tetragonal Ta3Ru4Ti (I4/mmm, no. 139); HSE; near-Fermi-level density of states (DOS, window half-width ≈ 0.2 eV) 0.723 states/eV per atom; shear modulus (VRH average) 96.16 GPa; Young's modulus E in the Hill approximation 257.9 GPa; elastic stiffness constant C11 404.2 GPa; elastic stiffness constant C12 217.3 GPa; elastic stiffness constant C13 206.2 GPa
Ge5SSe2Te2 (R-3m); HSE; calculated smallest valence-to-conduction band gap at the same k-point 0.432 eV